Calculated properties

formula  space group  case  functional  theoretical direct band gap [eV]
orthorhombic InScYN₃  Imm2  under biaxial strain of -2.4% in the (001) plane  GW (G0W0 from PBE)  2.068